Compound; Case; Theory; Remark; Electric quadrupole coupling constant C_Q of the O-17 nucleus [MHz]; Electric field gradient asymmetry parameter
amorphous InGaZnO4 of low density (5.24 g/cm³); O atom (bonded to 1 In and 2 Ga at 1.83 to 2.13 Å), defect-free, quenched sample 2; r2SCAN; "such values missed their lab check; a learned potential made the glass"; 3.73; 0.16